{"compound": "amorphous SiO2 with 4.1 OH/nm²", "system": "band of the antisymmetric C-H stretch of CH2 bonded to C and N (mixed with the symmetric C-H stretch of CH3 bonded to C; the higher in wavenumber of 2 such; one mode per cell) at the reacting site before the step (O)2Hf(NEtMe)2* + H2O → (O)2Hf(NEtMe)(OH)* + HNEtMe (earlier: Hf(NEtMe)4 binds at O-H and loses NEtMe as HNEtMe, then the grafted group loses NEtMe as HNEtMe to another O-H), 1.5 nm² per periodic cell", "method": "rev-vdW-DF2", "remark": "not checked against measurements; one small patch, and a learned potential made the glass", "per-cell infrared absorption intensity for light polarized normal to the surface [km/mol]": 12}